the reaction Rh(CH2CHCHCH2)(Cp)* → Rh(CH2CHCCH2)(Cp)* + H* on Rh(111) was studied in r2SCAN+rVV10//rev-vdW-DF2 (remark: the same calculation in rev-vdW-DF2 missed its lab check; the slab's lower magnetic state isn't used), where its ETS − EIS, with the adsorbed reactant as initial state equals 0.60 eV and its apparent activation barrier, referenced to the gas-phase reactant equals -2.69 eV.

Within optB88-vdW//rev-vdW-DF2, the Ti(NH2)Br*-to-Ti(HBr)(NH)* step over the N/Ti-terminated TiN(100) facet (remark: the same calculation in rev-vdW-DF2 missed its lab check) is found to have an ETS − EIS, with the adsorbed reactant as initial state of 3.22 eV.